Calculated properties

r2SCAN+D3(BJ) predicts that WNbSe2Te2 (P-6m2) has a mass per unit volume of 8.093 g cm⁻³, a mean NN distance of 2.666 Å, a lattice parameter a of 3.451 Å, a cell length c of 13.73 Å and an avg. NN distance at the Nb site (6 neighbors) of 2.769 Å.
LDA predicts that Zr3SiO8 (Pmm2) has a mass per unit volume of 5.743 g cm⁻³, a mean NN distance of 1.917 Å, a lattice parameter a of 3.558 Å, a unit cell dimension b of 6.684 Å, a cell length c of 5.225 Å and an avg. NN distance at the Si site (4 neighbors) of 1.816 Å.
PBE predicts that TeMoO6 (P4/mmm) has a mass per unit volume of 4.814 g cm⁻³, a mean NN distance of 1.900 Å, a lattice parameter a of 3.806 Å, a cell length c of 7.607 Å and an avg. NN distance at the Te site (6 neighbors) of 1.905 Å.
PBE predicts that ZnTe (F-43m) (+1.5% biaxial strain in the (001) plane) has a mass per unit volume of 5.353 g cm⁻³, a mean NN distance of 2.690 Å, a d_min(Te–first shell) of 2.690 Å, a distance from tellurium to the furthest atom in its first coordination sphere of 2.690 Å and an ε_⊥ (normal to the (001) plane) of -1.609 %. Experimentally, unstrained ZnTe (F-43m) has a density of 5.72 g/cm³.